We ran LAK on r²SCAN geometries on an In atom (bonded to 6 O; 3.88 Å from the defect) at an O vacancy (charge +2; the missing O was bonded to 3 In; nearest metals In at 2.2 Å, In at 2.3 Å, In at 2.6 Å, Ga at 3.3 Å and Zn at 3.7 Å) in amorphous InGaZnO4 of low density (4.75 g/cm³) (remark: such values missed their lab check, which had only other elements; a learned potential made the glass; includes a lasting rearrangement of the glass) and found that its C_Q(¹¹⁵In) is -225 MHz.
When an In atom (bonded to 5 O and 1 H; to 6 O without the defect; 1.90 Å from the defect) at an O vacancy holding one H (charge -1; as H on metal; the missing O was bonded to 3 In and 1 Zn; nearest metals Zn at 1.8 Å, In at 1.8 Å, In at 2.2 Å, Zn at 2.9 Å and In at 3.2 Å) in amorphous In-Zn oxide (In:Zn = 2:1) is calculated with HSE06 on r²SCAN geometries (remark: such values missed their lab check, which had only other elements; a learned potential made the glass; it may ionize in a larger cell; metals trap two of the electrons, and in HSE06 such forms are almost never as stable as charge +1), the C_Q(¹¹⁵In) is 130 MHz.
We ran LAK on r²SCAN geometries on an In atom (bonded to 4 O at 2.04 to 2.10 Å) in amorphous In-Ga-Zn oxide (In:Ga:Zn = 4:2:3) (defect-free, quenched sample 6) (remark: such values missed their lab check, which had only other elements; a learned potential made the glass) and found that its C_Q(¹¹⁵In) is 168 MHz.
We ran LAK on r²SCAN geometries on an In atom (with a share of the trapped electrons; neighbours O at 2.15, 2.15, 2.28 and 2.35 Å; nearest metal In at 2.94 Å; 2.03 Å from the defect) at an O vacancy (charge 0; the missing O was bonded to 2 In and 2 Ga; nearest metals In at 2.0 Å, In at 2.0 Å, Ga at 2.1 Å, Ga at 2.5 Å and Ga at 3.1 Å) in In-Ga-O in the amorphous phase (In:Ga at. ratio 1:5) (remark: such values missed their lab check, which had only other elements; a learned potential made the glass) and found that its C_Q(¹¹⁵In) is 260 MHz and its electric-field-gradient (EFG) asymmetry η is 0.75.
We ran HSE06 on r²SCAN geometries on an In atom (bonded to 5 O and 1 H; to 6 O without the defect; 2.02 Å from the defect) at an O vacancy holding two H (charge 0; as two H on metals; the missing O was bonded to 1 In and 2 Ga; nearest metals Ga at 1.9 Å, Ga at 2.0 Å, In at 2.2 Å, In at 3.5 Å and Ga at 3.7 Å) in In-Ga-O in the amorphous phase (In:Ga at. ratio 1:1) (remark: such values missed their lab check, which had only other elements; a learned potential made the glass) and found that its C_Q(¹¹⁵In) is 223 MHz.